Simulation summary

According to r2SCAN, MgZn4Se4Te in Imm2 has a longest distance from Zn to its first shell of neighbours of 2.606 Å.